First-principles data

[r2SCAN+rVV10] PH3 on AlN(10-10) with every top Al capped by one OH and every top N capped by one H, coverage 1.08 × 10¹⁴ cm⁻², molecular state (remark: the surface is metastable, as it has a lower form): minimum nonbonded P(ads)···H(surf) distance = 2.77 Å, largest change in d(P–H) from the free to the adsorbed molecule = -0.003 Å